Calculated properties

* monoclinic Sr₇CaMn₅Ti₃O₂₄ (Cm, monoclinic): r2SCAN+U hole mass (along b) 1.1 m_e, hole mass (along a) 1.1 m_e, hole mass (along c) 26 m_e